DFT results

BaSrZrRuO6 in Pmmm; DFT (PBEsol); mean separation ⟨d⟩ between barium and its 12 closest neighbors 2.877 Å